Computed values

PBEsol gives monoclinic InAg₂Au₃ (001) (No. 10) (12.8 Å thick) (remark: doubtful: the k-mesh, or the interpolation on it, may be too coarse) a WF of 4.5 eV. PBEsol predicts that a (010) surface slab of Y₆N₅F (around 10 Å thick, {110} surface in the parent cubic setting) has a WF of 3.0 eV. LDA predicts that orthorhombic V₂TiSi₆ (001) (No. 21) (19.1 Å thick) has a WF of 4.4 eV. optB88-vdW gives a (001) surface slab of ZnZr₂Mg₂ (ca. 10 Å thick, in the ordered crystal's own setting, outermost Mg sites occupied by In) a WF of 4.3 eV.